Simulation summary

InSc2N3 (P-3m1, #164), uniaxial strain ε = +1% along [0001] / HSE06 / calculated E_g: 2.08 eV
Na2SiO3 (Cmc21), +2% biaxial strain in the (010) plane / PBEsol / conduction-band effective mass: 0.46 m0
rock-salt ScSe (Fm-3m), +2.4% uniaxial strain along [111] / MACE-MPA-0 (machine-learned potential) (remark: without LO-TO splitting) / ω_max(Γ): 191 1/cm
Zr2GeO6 (P-3m1, #164) / rigid-ion Morse (force field) / Hill shear modulus: 116.1 GPa / aggregate Young's modulus Y (VRH): 307.4 GPa / C11: 416.2 GPa / C12: 196.9 GPa / C13: 239.4 GPa / C33: 432.0 GPa